First-principles data

Within DD-PBE0 on HSE06 geometries, Mo(Zn) in ZnO (zinc monoxide) (charge +3, spin 1/2, about Cs symmetry, nucleus: Zn with 4 O at 1.95 to 2.09 Å, 3.46 Å from the atom with the most spin, mean of 2 alike) is found to have a quadrupole coupling eQVzz/h of ⁶⁷Zn of 18.7 MHz and a net spin on the atom (in its Voronoi cell) of 0.005 electrons.